With r²SCAN+rVV10, we obtain for a C atom (in C4HF6; bonded to 2 F and C) of reacted hexafluorobutadiene (turned into C4HF6 (with H from the slab, on Ru)) on 1 ML H(fcc)/Ru(0001) (coverage 0.99 per nm²) (remark: other products may be lower) a carbon–fluorine bond length of 1.31 angstrom, a bond distance R(C–C) of 1.35 angstrom and a vertical distance above the highest heavy atom of the adsorbate-free surface of 3.2 angstrom.
Calculations on a C atom (bonded to 2 F and C, and to Si of the surface; one of 2 alike) of intact adsorbed hexafluorobutadiene on bare NiSi (010) substrate (Pnma axes, b < a, c) (coverage 0.89 per nm²) with r²SCAN+rVV10 (remark: the thin slab distorts; the surface is metastable, as it has a lower form; at best metastable, as a reacted form is lower) yield a carbon–fluorine bond length of 1.38 angstrom, a bond distance R(C–C) of 1.51 angstrom, a distance from adsorbate C to the bonded surface Si atom of 1.98 angstrom and a vertical distance above the highest heavy atom of the adsorbate-free surface of 2.0 angstrom.